DFT results

AlIn2GaAsP3 in Cm
functional: DFT (r2SCAN)
energy of mixing ΔE_mix (reference states: AlIn₂GaAs₄ and AlIn₂GaP₄, both in space group P4̄2m): 4.966 meV/atom